Computed values

DFT-PBEsol gives monoclinic VNbSe4 (#14) (FM) a density of states within about 0.4 eV of the Fermi level of 0.616 states/eV per atom, a spin polarisation near the Fermi level of 23.78 % and a largest spin moment on one atom of 1.208 μB.